neutral Ge–Si bond hydrolysis in GeHF<sub>2</sub>–SiH<sub>3</sub> (SiGe cluster model) in water, 3 further explicit waters, in pure water, associative path by PBE0-D3(BJ)/SMD//B3LYP-D4 (remark: this method missed its lab check) => Gibbs energy change ΔG for forming the prereaction complex from the separated reactants at 25 °C 17.5 kJ/mol, Gibbs energy of activation for TS1 measured from the separated reactants (Ge-O formation and H transfer, 25 °C) 64.8 kJ/mol, relative Gibbs energy of the intermediate adduct (25 °C, separated reactants taken as zero) 29.0 kJ/mol, ΔG(separated reactants → TS2) for Ge–Si bond cleavage with transfer of hydrogen at 25 °C 157.6 kJ/mol, ΔG of the product complex vs. separated reactants (25 °C) 9.5 kJ/mol
aqueous cleavage of the Si-O bond of Si(CH3)3-OSi(OH)3 (a cluster model of a silylated oxide or low-k film) by acetic acid, 3 further explicit waters, etchant at 1 mol/L, associative path by LC-ωPBE-D3(BJ)/SMD//B3LYP-D4 (remark: this method missed its lab check) => Gibbs energy change ΔG for forming the prereaction complex from the separated reactants at 25 °C 14.5 kJ/mol, ΔG(separated reactants → TS1) for Si-O formation with 2 H transfers at 25 °C 122.2 kJ/mol, relative Gibbs energy of the intermediate adduct (25 °C, separated reactants taken as zero) 116.1 kJ/mol, ΔG(separated reactants → TS2) for Si–O bond cleavage with transfer of hydrogen at 25 °C 117.6 kJ/mol, ΔG of the product complex vs. separated reactants (25 °C) 43.3 kJ/mol
aqueous-phase hydrolysis of the Si–O linkage in Si(OSiH<sub>3</sub>)(CH<sub>3</sub>)<sub>2</sub>-OSiH<sub>3</sub>, a cluster mimicking a low-dielectric-constant organosilicate, with the assistance of H<sub>3</sub>PO<sub>4</sub>, 3 further explicit waters, etchant at 1 mol/L, direct path with no adduct by r2SCAN-D4/SMD//B3LYP-D4 (remark: this method missed its lab check) => Gibbs energy change ΔG for forming the prereaction complex from the separated reactants at 25 °C 22.4 kJ/mol, ΔG‡ relative to separated reactants (Si-O forming, Si-O breaking, 4 H transfers, 25 °C) 99.9 kJ/mol, ΔG of the product complex vs. separated reactants (25 °C) 33.5 kJ/mol
neutral Si–N bond hydrolysis in Si(OH)<sub>3</sub>–NHBH<sub>2</sub> (SiBN cluster model) in water, 3 further explicit waters, in pure water, associative path by ωB97M-V/SMD//B3LYP-D4 (remark: this method missed its lab check) => Gibbs energy change ΔG for forming the prereaction complex from the separated reactants at 25 °C 13.1 kJ/mol, relative Gibbs energy of the intermediate adduct (25 °C, separated reactants taken as zero) 96.2 kJ/mol, ΔG(separated reactants → TS2) for Si–N bond cleavage with transfer of hydrogen at 25 °C 111.9 kJ/mol, ΔG of the product complex vs. separated reactants (25 °C) -29.8 kJ/mol
Ti–N bond cleavage in Ti(OH)<sub>3</sub>-NHTi(OH)<sub>3</sub> (a cluster model of an oxidized titanium nitride surface) by OH⁻ in aqueous solution, 3 further explicit waters, etchant at 1 mol/L, hydrolysis by PBE0-D3(BJ)/SMD//B3LYP-D4 (remark: this method missed its lab check; includes the metal's uptake of water; the metal may hold too few waters; forms with a further bridge, which can be much lower, were left out) => Gibbs energy change ΔG for forming the prereaction complex from the separated reactants at 25 °C -57.6 kJ/mol, Gibbs energy of the transition state relative to the separated reactants (Ti-N breaks and H transfer, 25 °C) -48.4 kJ/mol, ΔG of the product complex vs. separated reactants (25 °C) -105.4 kJ/mol
H<sub>3</sub>O⁺-assisted hydrolysis of Si(OSiH<sub>3</sub>)<sub>2</sub>(OCH<sub>3</sub>)–OSiH<sub>3</sub> (a cluster mimicking SiO<sub>2</sub>) at the Si–O bond in water, 3 further explicit waters, etchant at 1 mol/L, associative path by LC-ωPBE-D3(BJ)/SMD//B3LYP-D4 (remark: this method missed its lab check; probably too high, as the hydronium must stay beside the bond) => Gibbs energy change ΔG for forming the prereaction complex from the separated reactants at 25 °C 33.9 kJ/mol, ΔG(separated reactants → TS1) for Si-O formation with 2 H transfers at 25 °C 87.3 kJ/mol, Gibbs free energy of the first intermediate (adduct) relative to the separated reactants at 25 °C 84.7 kJ/mol, free energy of intermediate 2 (an adduct) with respect to the isolated reactants at 25 °C 80.5 kJ/mol, free energy of the second transition state (Si–O bond breaking) relative to the isolated reactants at 25 °C 84.4 kJ/mol, ΔG of the product complex vs. separated reactants (25 °C) 51.1 kJ/mol
silicon–hydrogen bond cleavage by the OH⁻ ion in water for silicon modeled as a SiH(SiH<sub>3</sub>)<sub>2</sub>-H cluster, 1 further explicit water, etchant at 1 mol/L, associative path by ωB97M-V/SMD//B3LYP-D4 (remark: this method missed its lab check; with so few waters the separated reactants lie too high, so the etchant seems too reactive) => Gibbs energy change ΔG for forming the prereaction complex from the separated reactants at 25 °C 25.6 kJ/mol, Gibbs free energy of the first transition state (Si-O bond formation) relative to the separated reactants at 25 °C 34.3 kJ/mol, relative Gibbs energy of the intermediate adduct (25 °C, separated reactants taken as zero) 5.3 kJ/mol, free energy of the second transition state (Si–H bond breaking and hydrogen transfer) with respect to the isolated reactants at 25 °C 41.1 kJ/mol, ΔG of the product complex vs. separated reactants (25 °C) -62.3 kJ/mol
aqueous cleavage of the Ge-N bond of Ge(OH)3-NHGeH3 (a cluster model of germanium oxynitride) by acid hydrolysis with H3O⁺, 3 further explicit waters, etchant at 1 mol/L, associative path by r2SCAN-D4/SMD//B3LYP-D4 (remark: this method missed its lab check) => Gibbs energy change ΔG for forming the prereaction complex from the separated reactants at 25 °C -13.3 kJ/mol, Gibbs free energy of the first transition state (Ge-O bond formation) relative to the separated reactants at 25 °C -0.3 kJ/mol, Gibbs free energy of the first intermediate (adduct) relative to the separated reactants at 25 °C -18.5 kJ/mol, free energy of intermediate 2 (an adduct) with respect to the isolated reactants at 25 °C -5.4 kJ/mol, Gibbs energy ΔG at 25 °C of the third TS referenced to the separated reactants (Ge–N bond rupture accompanied by 2 hydrogen transfers) 22.9 kJ/mol, ΔG of the product complex vs. separated reactants (25 °C) -45.6 kJ/mol
aqueous-phase scission of the gallium–antimony bond in GaCl<sub>2</sub>(H<sub>2</sub>O)-SbH<sub>2</sub> (a molecular model for GaSb) by the OH⁻ ion, 3 further explicit waters, etchant at 1 mol/L, hydrolysis by LC-ωPBE-D3(BJ)/SMD//B3LYP-D4 (remark: this method missed its lab check; includes the metal's uptake of water; the metal may hold too few waters) => Gibbs energy change ΔG for forming the prereaction complex from the separated reactants at 25 °C -61.1 kJ/mol, free-energy barrier from the separated reactants at 25 °C for forming Ga–O and breaking Ga–Sb with 2 H transfers 104.2 kJ/mol, ΔG of the product complex vs. separated reactants (25 °C) -51.8 kJ/mol
aqueous oxidation of the Ge-Ge bond of Ge(GeH3)(OH)2-GeH3 (a cluster model of germanium) by peracetic acid with HF, 3 further explicit waters, etchant at 1 mol/L, its parts already together, multistep oxidation by LC-ωPBE-D3(BJ)/SMD//B3LYP-D4 (remark: this method missed its lab check) => Gibbs energy change ΔG for forming the prereaction complex from the separated reactants at 25 °C 7.2 kJ/mol, relative Gibbs energy of the intermediate adduct (25 °C, separated reactants taken as zero) 25.5 kJ/mol, Gibbs energy of the second transition state relative to the separated reactants (2 Ge-O bonds form, Ge-Ge breaks and O-O breaks, 25 °C) 117.5 kJ/mol, ΔG of the product complex vs. separated reactants (25 °C) -373.5 kJ/mol
Si–C bond cleavage in the SiC or SiCO cluster model Si(OH)<sub>3</sub>-CH<sub>2</sub>SiH<sub>3</sub> by HF in aqueous solution, 1 further explicit water, etchant at 1 mol/L, dissociative path by PBE0-D3(BJ)/SMD//B3LYP-D4 (remark: this method missed its lab check) => Gibbs energy change ΔG for forming the prereaction complex from the separated reactants at 25 °C 17.8 kJ/mol, Gibbs energy of the first transition state relative to the separated reactants (Si-C breaks and 2 H transfers, 25 °C) 157.5 kJ/mol, free energy of the bond-cleaved intermediate (no replacement group bound) with respect to the isolated reactants at 25 °C 118.3 kJ/mol, relative free energy ΔG of transition state 2 (Si–F bond making accompanied by 2 H transfers) at 25 °C with the separated reactants taken as zero 149.7 kJ/mol, ΔG of the product complex vs. separated reactants (25 °C) -73.6 kJ/mol
aqueous-phase scission of the germanium–oxygen bond in Ge(OH)F<sub>2</sub>-OGe(OH)<sub>3</sub> (a molecular model for GeO<sub>2</sub>) by the HF<sub>2</sub>⁻ ion, 3 further explicit waters, etchant at 1 mol/L, associative path by ωB97M-V/C-PCM//B3LYP-D4 (remark: this method missed its lab check) => Gibbs energy change ΔG for forming the prereaction complex from the separated reactants at 25 °C 9.4 kJ/mol, Gibbs energy of activation for TS1 measured from the separated reactants (Ge-F formation and H transfer, 25 °C) 19.2 kJ/mol, Gibbs free energy of the first intermediate (adduct) relative to the separated reactants at 25 °C -47.3 kJ/mol, G(TS2) − G(separated reactants) for the Ge–F bond-forming and H-transfer step at 25 °C -19.5 kJ/mol, free energy of intermediate 2 (an adduct) with respect to the isolated reactants at 25 °C -59.4 kJ/mol, Gibbs free energy of TS3 (H transfer) relative to the separated reactants at 25 °C -42.4 kJ/mol
aqueous-phase scission of the silicon–germanium bond in SiH<sub>2</sub>(OH)-Ge(SiH<sub>3</sub>)<sub>3</sub> (a molecular model for SiGe) by the HF<sub>2</sub>⁻ ion, 3 further explicit waters, etchant at 1 mol/L, associative path by r2SCAN-D4/SMD//B3LYP-D4 (remark: this method missed its lab check) => Gibbs energy change ΔG for forming the prereaction complex from the separated reactants at 25 °C 12.1 kJ/mol, Gibbs free energy of the first intermediate (adduct) relative to the separated reactants at 25 °C 28.1 kJ/mol, Gibbs free energy of the second intermediate (bond cleaved, new group on the central atom) relative to the separated reactants at 25 °C -5.3 kJ/mol, Gibbs free energy of TS3 (H transfer) relative to the separated reactants at 25 °C 2.1 kJ/mol, ΔG of the product complex vs. separated reactants (25 °C) -71.6 kJ/mol
Si–C bond cleavage by aqueous OH⁻ in the low-k organosilicate cluster model Si(OSiH<sub>3</sub>)<sub>3</sub>-CH<sub>3</sub>, 3 further explicit waters, etchant at 1 mol/L, associative path by LC-ωPBE-D3(BJ)/SMD//B3LYP-D4 (remark: this method missed its lab check) => Gibbs energy change ΔG for forming the prereaction complex from the separated reactants at 25 °C 40.1 kJ/mol, Gibbs free energy of the first transition state (Si-O bond formation) relative to the separated reactants at 25 °C 69.3 kJ/mol, relative Gibbs energy of the intermediate adduct (25 °C, separated reactants taken as zero) 30.2 kJ/mol, relative free energy of TS2 at 25 °C (Si-C cleavage and H transfer, separated reactants taken as zero) 149.8 kJ/mol, ΔG of the product complex vs. separated reactants (25 °C) -98.8 kJ/mol
aqueous cleavage of the Ti-N bond of Ti(NH2)3-NHTi(NH2)3 (a cluster model of a nitrogen-rich nitride of Ti) by HF with H3O⁺, 3 further explicit waters, etchant at 1 mol/L, its parts already together, a path on which the metal first binds the new group by LC-ωPBE-D3(BJ)/SMD//B3LYP-D4 (remark: this method missed its lab check; includes the metal's uptake of water; the metal may hold too few waters; forms with a further bridge, which can be much lower, were left out) => Gibbs energy change ΔG for forming the prereaction complex from the separated reactants at 25 °C -565.9 kJ/mol, Gibbs free energy of the first transition state (Ti-F bond formation) relative to the separated reactants at 25 °C -542.3 kJ/mol, ΔG of the first intermediate (bond unbroken, new non-aqua ligand on the metal) vs. separated reactants at 25 °C -612.5 kJ/mol, ΔG‡ of TS2 (2 H transfers) measured from the separated reactants at 25 °C -495.4 kJ/mol, Gibbs free energy of the second intermediate (bond intact, new non-water ligand on the metal) relative to the separated reactants at 25 °C -537.8 kJ/mol, ΔG of the product complex vs. separated reactants (25 °C) -647.7 kJ/mol
Si-Si bond cleavage in SiH(SiH<sub>3</sub>)<sub>2</sub>-SiH<sub>3</sub> (a cluster model of silicon) by HF in aqueous solution, 3 further explicit waters, etchant at 1 mol/L, direct path with no adduct by ωB97M-V/C-PCM//B3LYP-D4 (remark: this method missed its lab check) => Gibbs energy change ΔG for forming the prereaction complex from the separated reactants at 25 °C 38.4 kJ/mol, free energy of activation (ΔG‡) measured from the separate reactants for Si-Si bond rupture accompanied by Si-F bond formation and 3 hydrogen transfers at 25 °C 129.0 kJ/mol, ΔG of the product complex vs. separated reactants (25 °C) -39.2 kJ/mol
Ge–H bond cleavage by F⁻ in the germanium cluster model GeH(GeH<sub>3</sub>)<sub>2</sub>–H in aqueous solution, 6 further explicit waters, etchant at 1 mol/L, direct path with no adduct by ωB97M-V/C-PCM//B3LYP-D4 (remark: this method missed its lab check) => Gibbs energy change ΔG for forming the prereaction complex from the separated reactants at 25 °C 43.7 kJ/mol, relative Gibbs free energy of the TS for Ge–F formation, Ge–H cleavage and H transfer at 25 °C (separated reactants = 0) 167.4 kJ/mol, ΔG of the product complex vs. separated reactants (25 °C) 43.0 kJ/mol
the aqueous cleavage of the Si-N bond of Si(NH2)3-NHSi(CH3)3 (a cluster model of SiCN) by HF with H3O⁺, 3 further explicit waters, etchant at 1 mol/L, its parts already together, associative path by r2SCAN-D4/SMD//B3LYP-D4 (remark: this method missed its lab check) => Gibbs energy change ΔG for forming the prereaction complex from the separated reactants at 25 °C -52.7 kJ/mol, Gibbs free energy of the first transition state (Si-F bond formation) relative to the separated reactants at 25 °C -28.4 kJ/mol, Gibbs free energy of the first intermediate (adduct) relative to the separated reactants at 25 °C -116.5 kJ/mol, ΔG‡(TS2) with respect to the separated reactants for Si–O bond formation at 25 °C -64.4 kJ/mol, free energy of intermediate 2 (an adduct) with respect to the isolated reactants at 25 °C -92.4 kJ/mol, Gibbs free energy change at 25 °C from the separated reactants to the third transition state (2 H transfers) -88.5 kJ/mol
the aqueous oxidation of the Si-H bond of SiH2(GeH3)-H (a cluster model of SiGe) by peracetic acid, 3 further explicit waters, etchant at 1 mol/L, multistep oxidation by ωB97M-V/SMD//B3LYP-D4 (remark: this method missed its lab check) => Gibbs energy change ΔG for forming the prereaction complex from the separated reactants at 25 °C 23.7 kJ/mol, relative Gibbs energy of the intermediate adduct (25 °C, separated reactants taken as zero) 89.7 kJ/mol, ΔG(25 °C) for separated reactants → TS2 (Si–H and O–O cleavage with H–O formation and H transfer) 137.8 kJ/mol, ΔG of the product complex vs. separated reactants (25 °C) -396.1 kJ/mol
the aqueous cleavage of the Si-C bond of Si(CH3)2(OH)-CH3 (a cluster model of a low-k organosilicate) by HF2⁻, 3 further explicit waters, etchant at 1 mol/L, direct path with no adduct by r2SCAN-D4/SMD//B3LYP-D4 (remark: this method missed its lab check) => Gibbs energy change ΔG for forming the prereaction complex from the separated reactants at 25 °C 17.3 kJ/mol, Gibbs energy of the transition state relative to the separated reactants (Si-F forms, Si-C breaks and H transfer, 25 °C) 152.7 kJ/mol, ΔG of the product complex vs. separated reactants (25 °C) -90.1 kJ/mol
water-induced phosphorus–oxygen bond rupture in a cluster model of P2O5–SiO2 glass, PO(OH)<sub>2</sub>-OPO(OH)<sub>2</sub>, in aqueous media, 3 further explicit waters, in pure water, direct path with no adduct by ωB97M-V/SMD//B3LYP-D4 (remark: this method missed its lab check) => Gibbs energy change ΔG for forming the prereaction complex from the separated reactants at 25 °C -39.1 kJ/mol, ΔG‡ relative to separated reactants (P-O forming, P-O breaking, 3 H transfers, 25 °C) 64.3 kJ/mol, ΔG of the product complex vs. separated reactants (25 °C) -63.0 kJ/mol
Si-Si oxidation in the Si(OH)<sub>2</sub>F-SiH<sub>3</sub> silicon cluster model by H<sub>2</sub>O<sub>2</sub>(aq), 3 further explicit waters, etchant at 1 mol/L, multistep oxidation by LC-ωPBE-D3(BJ)/SMD//B3LYP-D4 (remark: this method missed its lab check) => Gibbs energy change ΔG for forming the prereaction complex from the separated reactants at 25 °C 17.5 kJ/mol, relative Gibbs energy of the intermediate adduct (25 °C, separated reactants taken as zero) 53.8 kJ/mol, Gibbs free energy change from the separate reactants to transition state 2 (Si–O bond formation, Si–Si and O–O bond rupture, H transfer) at 25 °C 102.1 kJ/mol, ΔG of the product complex vs. separated reactants (25 °C) -523.7 kJ/mol
the aqueous cleavage of the Si-O bond of Si(OH)3-OAl(OH)2(H2O) (a cluster model of a silicate of Al) by acid hydrolysis with H3O⁺, 3 further explicit waters, etchant at 1 mol/L, associative path by ωB97M-V/SMD//B3LYP-D4 (remark: this method missed its lab check; includes the metal's uptake of water; the metal may hold too few waters; forms with a further bridge, which can be much lower, were left out) => Gibbs energy change ΔG for forming the prereaction complex from the separated reactants at 25 °C -13.6 kJ/mol, Gibbs free energy of the first intermediate (adduct) relative to the separated reactants at 25 °C 50.5 kJ/mol, relative Gibbs energy of TS2 (hydrogen transfer, 25 °C, separated reactants as zero) 63.0 kJ/mol, free energy of intermediate 2 (an adduct) with respect to the isolated reactants at 25 °C 52.6 kJ/mol, Gibbs free energy change from the isolated reactants to transition state 3 (silicon–oxygen bond scission) at 25 °C 53.9 kJ/mol, ΔG of the product complex vs. separated reactants (25 °C) 9.4 kJ/mol
neutral In–P bond hydrolysis in In(OH)<sub>2</sub>(H<sub>2</sub>O)–PH<sub>2</sub> (InP cluster model) in water, 4 further explicit waters, in pure water, hydrolysis by r2SCAN-D4/SMD//B3LYP-D4 (remark: this method missed its lab check; includes the metal's uptake of water; the metal may hold too few waters) => Gibbs energy change ΔG for forming the prereaction complex from the separated reactants at 25 °C -13.9 kJ/mol, Gibbs energy of the first transition state relative to the separated reactants (3 H transfers, 25 °C) 62.4 kJ/mol, free energy of the intermediate with respect to the isolated reactants at 25 °C (bond unbroken, no new group on the metal center except water) 20.5 kJ/mol, ΔG of the product complex vs. separated reactants (25 °C) 14.6 kJ/mol